Computed values

| Crystal | Case | Theory | Remark | Ea (from the molecule's lowest state next to the bond) [eV] |
|---|---|---|---|---|
| GeSe glass | reaction Ge-Se + CH3OH → Ge-OCH3 + H-Se of one molecule with one Ge-Se bond, at the bond giving the lowest saddle point located | rev-vdW-DF2 on r²SCAN+rVV10 geometries | barely checked against measurements; a learned potential made the glass; probably about 0.2 eV too low, to judge by coupled cluster on molecules; a higher saddle may lie on the way | 1.28 |